Simulation summary

crystal	space group	system	theory	remark	result
TiAu4	#87	substitutional Al on the Au site, 25% Al-doped	LDA	doubtful: the average over energy may be far from the value at the Fermi level itself, and can even change the other way	density of states within about 0.4 eV of the Fermi level 0.645 states/eV per atom
BaLaAgS3	#12	neutral La-on-Ag antisite defect, 36-atom supercell	vdW-DF2	doubtful: the moment doesn't fit the electron count, so bands are partly filled on this k-mesh	net spin moment of the cell 1 μB; largest spin moment on one atom 0.302 μB